Computed values

formula; space group; system; theory; remark; result
tetragonal MgY3Ir2; P4/mmm; -; HSE06; doubtful: it includes the strain energy of another functional's geometry; ΔHf -0.68 eV per atom
rhombohedral ScRu2RhGa4; R-3m; Sn incorporated on the Ga sublattice (Sn_Ga) (next to 6 Ga, 1 Rh, 4 Ru and 3 Sc), site fraction 1/16; r2SCAN+rVV10; -; density of electronic states g(E) within roughly 0.4 eV on either side of the Fermi level 0.324 states/eV per atom
trigonal V10Si6C; P-31m; neutral vacant vanadium site (Va_V) (site 1 of 3), 34-atom host supercell, chemical potentials taken from the elemental phases; PBEsol; -; E_form 2.19 eV
tetragonal ZrS; P4/nmm; Bi incorporated on the Zr sublattice (Bi_Zr), site fraction 1/16; r2SCAN+SOC; -; density of electronic states g(E) within roughly 0.4 eV on either side of the Fermi level 0.545 states/eV per atom
Sc2NO; C2/c; (001) surface, 11.1 Å film; BEEF-vdW; -; work function Φ 2.40 eV
tetragonal PdNiZn5; P4/mmm; Fe incorporated on the Ni sublattice (Fe_Ni), site fraction 1/4; HSE06; doubtful; ΔE_sub 1.30 eV
Ag4Al3; Cm; -; PBEsol; -; volume per atom 16.2 Å3/atom
monoclinic Hf2TaS4Se2; C2/m; sheet, 3L; HSE06+D3(BJ); -; work function Φ 5.17 eV
orthorhombic B3PN2; Cmcm; -; r2SCAN+rVV10; -; "calculated density 2.266 g cm⁻³; average nearest-neighbor distance 1.535 Å; unit cell dimension a 8.236 Å; cell parameter along the b axis 4.748 Å; lattice parameter c 6.852 Å; mean separation ⟨d⟩ between nitrogen and its 3 closest neighbors 1.480 Å"
ZrSSe; P2/m; sheet, 4 layers; rVV10; -; electron affinity χ 5.51 eV
AuAl7; Fm-3m; Ge substituting for Al (next to 12 Al), 1 in 56; r²SCAN; doubtful; density of electronic states g(E) within roughly 0.4 eV on either side of the Fermi level 0.333 states/eV per atom
Fe3Co2Ni3; P4mm; (110) surface, 8.6 Å film; GAM; -; work function Φ 4.35 eV
hexagonal GaAl2C; P6_3/mmc; (10-10) slab, film 13.2 angstroms in thickness; HSE06; doubtful: it includes the strain energy of another functional's geometry; surface energy γ 1.47 J/m²
Sn7Ge9; P1; neutral Ge-on-Sn antisite (site 4 of 7), 32-atom cell, Sn-rich; optPBE-vdW; doubtful: it includes the strain energy of another functional's geometry; E_form -0.37 eV
Pb5STe4; C2/m; (110) surface, 8.5 Å film; PBEsol; -; surface energy γ 0.39 J/m²
Y4IrAg3; P4/mmm; (110) surface, 4.9 Å film; PBEsol; -; surface energy γ 1.05 J/m²
cubic VW; Pm-3m; Mo incorporated on the vanadium sublattice (Mo_V), site fraction 1/16; AM05; doubtful: it includes the strain energy of another functional's geometry; ΔE_sub -0.15 eV
trigonal Y3Rh2AgIn3; P31m; -; PBEsol+DMFT; -; "maximum PM-phase persistent d-shell moment 0.033 μ_B; maximum short-time (τ = 0) d-shell moment 1.171 μ_B"
monoclinic Sc2IrNi2Pt; C2/m; -; LDA (VWN); doubtful: it includes the strain energy of another functional's geometry; enthalpy of mixing ΔH_mix from the R-3m end members Sc2IrNi3 and Sc2IrPt3 -54.01 meV/atom
SrAuBiSe3; P21/m; (010) surface, 12.2 Å film; PBEsol; -; electron affinity χ 4.24 eV
La2Ni2O5; P42/m; (101) surface, 8.3 Å film; PBEsol; doubtful: the cell isn't fully relaxed; ionization energy 4.21 eV
orthorhombic HfZrN2; Pmmn; (001) slab, film 16.3 angstroms in thickness; HSE06; -; work function Φ 3.61 eV
CsTiTe2; C2/c; neutral Te-on-Ti antisite, 32-atom cell; PBEsol; -; calculated energy gap between occupied and unoccupied states 0.095 eV
NaMnSi2O6; C2/c; (110) surface, 12.6 Å film; PBEsol; -; surface energy γ 0.70 J/m²
orthorhombic LuCuPbSe3; Cmcm; -; PBEsol; -; volume per atom 22.6 Å3/atom
monoclinic ZrTa2C3; C2/c; (010) slab, film 14.3 angstroms in thickness; HSE06; -; work function Φ 3.18 eV
monoclinic RbTlIn2I3Cl; Pm; -; mBEEF; -; ΔHf -1.02 eV per atom
hexagonal Rh3Cu; P-6m2; (11-20) slab, film 4.0 angstroms in thickness; r²SCAN; -; calculated bandgap 0.00 eV
monoclinic Ba2CaNbO6; C2/m; (010) slab, film 11.9 angstroms in thickness; MACE-MPA-0 (machine-learned potential); -; surface energy γ 0.82 J/m²
orthorhombic FeGeOSe; Pca2_1; sheet, 2L; r²SCAN; "not the ground state; doubtful: the cells may differ in a second way, such as a distortion that only some of them made, so their differences needn't come from the stated change"; ionization energy 4.62 eV
Hf2TaSi2; -; (100) film, ~14 Å thick, indexed on the ordered crystal's axes, outermost Hf replaced by Ti; r²SCAN; -; magnetic moment 0.15 μB/atom
tetragonal Mg5Zn; P4/mmm; (110) slab, film 11.2 angstroms in thickness; LDA; -; density of electronic states g(E) within roughly 0.2 eV on either side of the Fermi level 0.519 states/eV per atom